Calculated properties

Within r2SCAN, Mn3InC (Pm-3m) is found to have a 3d-projected electron count per Mn site in the occupied bands of 5.6, a Mn 3d-band center vs. EF (occupied states) of -3.09 eV, a 5s-projected electron count per In site in the occupied bands of 1.3, an In 5s-band center vs. EF (occupied states) of -6.87 eV, a 5p-projected electron count per In site in the occupied bands of 2.7 and an In 5p-band center vs. EF (occupied states) of -3.38 eV.